Compound, Space group, Case, Method, Remark, Result
tetragonal cadmium tin selenide Cd3SnSe4, No. 121, "point defect In_{Sn}, 1 in 4", LDA, doubtful: it includes the strain energy of another functional's geometry, substitution energy E_sub -0.39 eV
orthorhombic Cu2GeS2Se(010), No. 44, 11.2 Å film, LDA, doubtful: it includes the strain energy of another functional's geometry, γ_surf 0.64 J/m2